First-principles data

1. O9 Pb3 Sn2 Ti1 in P3m1, In_Pb defect (site 3 of 3), 1-in-6 replacement: PBEsol ΔE_sub 1.14 eV
2. As3 Si1 Ti2 in P-4m2, Ta_Ti defect, 1-in-8 replacement: optB86b-vdW (remark: doubtful: it includes the strain energy of another functional's geometry) ΔE_sub 0.67 eV
3. ordered HfS0.5Se1.5 in Pmn21, two-dimensional crystal, 2 ML: optB88-vdW effective mass of electrons 0.36 m_e
4. Au1 Nb5 in Cmmm: PBEsol V/N 17.3 Å³ per atom
5. As2 Ga1 In5 Sb4 in Pm, neutral As_Sb defect (site 1 of 4), 24-atom cell, chemical potentials of the pure elements: BEEF-vdW (remark: doubtful: it includes the strain energy of another functional's geometry) E_f -0.25 eV
6. Ag7 Au3 in C2/m: PET-OMAD-S (machine-learned potential) enthalpy of formation -0.04 eV/atom
7. Au2 Cs1 K2 in Cmc21: HSE06 DOS within ~0.2 eV of EF 0.449 states/eV per atom
8. In1 Pd2 Zr3 in P4/mmm, Cd_In defect, 1-in-4 replacement: PBEsol DOS within ~0.4 eV of EF 0.923 states/eV per atom
9. PbAl2TiO6 in C2/c, neutral H interstitial, 40-atom cell, from the pure elements: LDA (remark: doubtful: it includes the strain energy of another functional's geometry) E_f 1.09 eV
10. (100) Cr1 V7 surface in I4/mmm, 10.4 Å thick layer: vdW-DF-C09 DOS within ~0.2 eV of EF 1.531 states/eV per atom
11. Ag1 Cd1 Cu1 Si1 Te4 in I-4, Pb_Cu defect, 20% Pb substitution: HSE06 (remark: doubtful: the k-mesh, or the interpolation on it, may be too coarse) calculated widest gap in the density of states around EF 1.051 eV
12. Ta2GaC MAX phase, Bi_Ga defect, 1-in-8 replacement: r²SCAN cell length a 3.132 Å, lattice parameter c 13.62 Å, average distance from the dopant site to its 12 nearest neighbors 3.017 Å, relative change in volume per atom 2.107 %